Computed values

r2SCAN+rVV10 predicts that Rb2Ag2PaSe4 (C2/m) has an average partial charge on rubidium by Bader partitioning of 0.80 e, an average partial charge on silver by Bader partitioning of 0.21 e, an average partial charge on protactinium by Bader partitioning of 2.09 e and an average partial charge on selenium by Bader partitioning of -1.03 e.
DFT (r2SCAN) predicts that Nb2CoRu5B2 (niobium cobalt ruthenium boride) (No. 127) has an average partial charge on niobium by Bader partitioning of 1.38 e, an average partial charge on cobalt by Bader partitioning of 0.24 e, an average partial charge on ruthenium by Bader partitioning of -0.48 e and an average partial charge on boron by Bader partitioning of -0.29 e.
DFT (r2SCAN) gives MoMnCo2 intermetallic (No. 123) an average partial charge on molybdenum by Bader partitioning of 0.36 e, an average partial charge on manganese by Bader partitioning of 0.52 e and an average partial charge on cobalt by Bader partitioning of -0.44 e.
r2SCAN+rVV10 gives Tl2BaCaCl6 (thallium barium calcium chloride) (No. 14) an average partial charge on thallium by Bader partitioning of 0.75 e, an average partial charge on barium by Bader partitioning of 1.61 e, an average partial charge on calcium by Bader partitioning of 1.60 e and an average partial charge on chlorine by Bader partitioning of -0.78 e.
r2SCAN+U gives Ba2Cu3AmO6 (barium copper americium oxide) (No. 123) an average partial charge on barium by Bader partitioning of 1.54 e, an average partial charge on copper by Bader partitioning of 0.84 e, an average partial charge on americium by Bader partitioning of 2.10 e and an average partial charge on oxygen by Bader partitioning of -1.28 e.
r2SCAN+rVV10 gives Tl4GeS4 (Cc) an average partial charge on thallium by Bader partitioning of 0.59 e, an average partial charge on germanium by Bader partitioning of 1.41 e and an average partial charge on sulfur by Bader partitioning of -0.94 e.
DFT (r2SCAN) predicts that RaYbSi4N7 (No. 186) has an average partial charge on radium by Bader partitioning of 1.51 e, an average partial charge on ytterbium by Bader partitioning of 2.07 e, an average partial charge on silicon by Bader partitioning of 3.12 e and an average partial charge on nitrogen by Bader partitioning of -2.30 e.
r2SCAN+rVV10 gives C10H6ClNO2 (No. 14) an average partial charge on carbon by Bader partitioning of 0.21 e, an average partial charge on hydrogen by Bader partitioning of 0.10 e, an average partial charge on oxygen by Bader partitioning of -0.96 e, an average partial charge on nitrogen by Bader partitioning of -0.56 e and an average partial charge on chlorine by Bader partitioning of -0.24 e.
DFT (r2SCAN) gives Ni3Pt4Al2 intermetallic (No. 12) an average partial charge on nickel by Bader partitioning of 0.11 e, an average partial charge on platinum by Bader partitioning of -1.16 e and an average partial charge on aluminum by Bader partitioning of 2.16 e.
DFT (r2SCAN) predicts that SrZrZn4 intermetallic (No. 191) has an average partial charge on strontium by Bader partitioning of 1.39 e, an average partial charge on zirconium by Bader partitioning of 1.39 e and an average partial charge on zinc by Bader partitioning of -0.70 e.
DFT (r2SCAN) predicts that Y3MgRuIr2Zn2 (No. 38) has an average partial charge on yttrium by Bader partitioning of 1.66 e, an average partial charge on magnesium by Bader partitioning of 1.47 e, an average partial charge on ruthenium by Bader partitioning of -1.78 e, an average partial charge on iridium by Bader partitioning of -2.19 e and an average partial charge on zinc by Bader partitioning of -0.14 e.
DFT (r2SCAN) gives YHfPt4Ga2 (P-6m2) an average partial charge on yttrium by Bader partitioning of 1.83 e, an average partial charge on hafnium by Bader partitioning of 1.97 e, an average partial charge on platinum by Bader partitioning of -1.25 e and an average partial charge on gallium by Bader partitioning of 0.59 e.
DFT (r2SCAN) predicts that Ba2PtAg intermetallic (No. 11) has an average partial charge on barium by Bader partitioning of 1.18 e, an average partial charge on platinum by Bader partitioning of -1.53 e and an average partial charge on silver by Bader partitioning of -0.82 e.
DFT (r2SCAN) predicts that MoCo10B3 (Fm-3m) has an average partial charge on molybdenum by Bader partitioning of 0.80 e, an average partial charge on cobalt by Bader partitioning of 0.06 e and an average partial charge on boron by Bader partitioning of -0.46 e.
r2SCAN+rVV10 predicts that Y8P3Te3S (No. 166) has an average partial charge on yttrium by Bader partitioning of 1.61 e, an average partial charge on phosphorus by Bader partitioning of -2.22 e, an average partial charge on tellurium by Bader partitioning of -1.52 e and an average partial charge on sulfur by Bader partitioning of -1.67 e.
r2SCAN+U predicts that LaCr2CmO6 (No. 26) has an average partial charge on lanthanum by Bader partitioning of 2.14 e, an average partial charge on chromium by Bader partitioning of 1.85 e, an average QTAIM charge on Cm of 2.12 e and an average partial charge on oxygen by Bader partitioning of -1.33 e.
DFT (r2SCAN) gives Sc3Ag4 (I4/mmm) an average partial charge on scandium by Bader partitioning of 1.33 e and an average partial charge on silver by Bader partitioning of -0.97 e.
r2SCAN+rVV10 predicts that C15H12BrN3O (P21) has an average partial charge on carbon by Bader partitioning of 0.06 e, an average partial charge on hydrogen by Bader partitioning of 0.07 e, an average partial charge on oxygen by Bader partitioning of -1.18 e, an average partial charge on nitrogen by Bader partitioning of -0.14 e and an average partial charge on bromine by Bader partitioning of -0.11 e.
r2SCAN+rVV10 predicts that Sr2Ni2Zn intermetallic (No. 166) has an average partial charge on strontium by Bader partitioning of 0.86 e, an average partial charge on nickel by Bader partitioning of -0.74 e and an average partial charge on zinc by Bader partitioning of -0.22 e.
DFT (r2SCAN) gives AuScSnS3 (gold scandium tin sulfide) (No. 63) an average partial charge on gold by Bader partitioning of 0.00 e, an average partial charge on scandium by Bader partitioning of 1.89 e, an average partial charge on tin by Bader partitioning of 1.17 e and an average partial charge on sulfur by Bader partitioning of -1.02 e.
r2SCAN+rVV10 gives C13H7Cl2F4Hg2NO2 (No. 4) an average partial charge on nitrogen by Bader partitioning of 0.37 e, an average partial charge on hydrogen by Bader partitioning of 0.07 e, an average partial charge on mercury by Bader partitioning of 0.75 e, an average partial charge on carbon by Bader partitioning of 0.18 e, an average partial charge on oxygen by Bader partitioning of -0.49 e and an average partial charge on chlorine by Bader partitioning of -0.51 e.
DFT (r2SCAN) gives La3Ni3Cu intermetallic (No. 63) an average partial charge on lanthanum by Bader partitioning of 1.11 e, an average partial charge on nickel by Bader partitioning of -0.92 e and an average partial charge on copper by Bader partitioning of -0.56 e.
DFT (r2SCAN) gives KLi2VO4 (potassium lithium vanadium oxide) (No. 121) an average partial charge on potassium by Bader partitioning of 0.83 e, an average partial charge on lithium by Bader partitioning of 0.91 e, an average partial charge on vanadium by Bader partitioning of 2.24 e and an average partial charge on oxygen by Bader partitioning of -1.22 e.
r2SCAN+rVV10 predicts that Sn4AsTeSe2 (No. 10) has an average partial charge on tin by Bader partitioning of 0.81 e, an average partial charge on arsenic by Bader partitioning of -0.85 e, an average partial charge on tellurium by Bader partitioning of -0.65 e and an average partial charge on selenium by Bader partitioning of -0.86 e.